Computed values

[PBE+MBD-FI] Zr(SCN)2S (P-1), scheme: MBD-FI, parts: layers: volume in PBE+MBD-FI = 22.30 Å³ per atom, exfoliation energy in PBE+MBD-FI = 9.1 meV/Å²
[PBE+MBD-FI] orthorhombic YSeCl (Pmmn, no. 59), scheme: MBD-FI, parts: layers: volume in PBE+MBD-FI = 26.75 Å³ per atom, exfoliation energy in PBE+MBD-FI = 11.5 meV/Å²